When the (111) surface plane of cubic Y₃Al (Pm3̄m, cubic) (10.9 Å thick) is calculated with r²SCAN, the avg. NN distance rNN is 3.233 angstrom, the height difference between the highest and lowest nuclei in the film is 8.398 angstrom and the closest atom–atom distance is 3.151 angstrom.
When the (100) surface plane of tetragonal Ca₄Sb₂N (I4/mmm, tetragonal) (4.7 Å thick) is calculated with r²SCAN, the avg. NN distance rNN is 2.611 angstrom, the height difference between the highest and lowest nuclei in the film is 3.206 angstrom and the closest atom–atom distance is 2.345 angstrom.
When the (112̄0) surface plane of rhombohedral Co₄NiCu₂ (R3̄m, rhombohedral) (3.7 Å thick) is calculated with GGA-PBEsol, the avg. NN distance rNN is 2.320 angstrom, the height difference between the highest and lowest nuclei in the film is 2.424 angstrom and the closest atom–atom distance is 2.216 angstrom.
We ran r²SCAN on the (010) surface of Cd2HgO3 (Imm2) (21.7 Å film) and found that its avg. NN distance rNN is 2.178 angstrom, its height difference between the highest and lowest nuclei in the film is 20.10 angstrom and its closest atom–atom distance is 2.081 angstrom.
When the (010) surface of AgCd2GaSe4 (Cm) (8.4 Å film) is calculated with HSE, the avg. NN distance rNN is 2.479 angstrom, the height difference between the highest and lowest nuclei in the film is 7.470 angstrom and the closest atom–atom distance is 2.318 angstrom.
We ran HSE on the (010) surface plane of orthorhombic Rb₃Li₂I₅ (Immm, orthorhombic) (9.1 Å thick) and found that its avg. NN distance rNN is 3.177 angstrom, its height difference between the highest and lowest nuclei in the film is 6.736 angstrom and its closest atom–atom distance is 2.731 angstrom.
When the (100) surface of OsTe2 (Pnnm) (21.1 Å film) is calculated with r²SCAN, the avg. NN distance rNN is 2.611 angstrom, the height difference between the highest and lowest nuclei in the film is 20.94 angstrom and the closest atom–atom distance is 2.509 angstrom.
When the (110) surface plane of tetragonal Cu₈As (I4/mmm, tetragonal) (10.8 Å thick) is calculated with r²SCAN, the avg. NN distance rNN is 2.498 angstrom, the height difference between the highest and lowest nuclei in the film is 8.951 angstrom and the closest atom–atom distance is 2.478 angstrom.